compound & symmetry & system & functional & result \\
\hline
BaTiF$_{6}$ (barium hexafluorotitanate) & R$\bar{3}$m, rhombohedral & uniaxial ε_[11$\bar{2}$0] = +2.4%, ε$_{⊥}$ = 0 & DFT-r2SCAN & mean distance to the nearest neighbour 1.986 Å; shortest distance from Ti to its first shell of neighbours 1.873 Å; longest distance from Ti to its first shell of neighbours 1.875 Å \\
CaLa$_{2}$ZrO$_{6}$ & R3, rhombohedral & with the lattice vectors of SrLa$_{2}$ZrO$_{6}$ & DFT-PBEsol & mean distance to the nearest neighbour 2.210 Å; mean distance from the Ca site to its 6 nearest neighbours 2.402 Å \\
WSeTe & C2/m & -3% biaxial strain in the (100) plane, other dimensions held & r²SCAN+D3(BJ) & mean distance to the nearest neighbour 2.591 Å; shortest distance from Te to its first shell of neighbours 2.783 Å; longest distance from Te to its first shell of neighbours 2.795 Å \\
Co$_{2}$N (dicobalt nitride) & Pnnm, orthorhombic & biaxially strained by +2.4% in the (001) plane, cell otherwise fixed & DFT-r2SCAN & mean distance to the nearest neighbour 1.894 Å; shortest distance from Co to its first shell of neighbours 1.894 Å; longest distance from Co to its first shell of neighbours 1.907 Å \\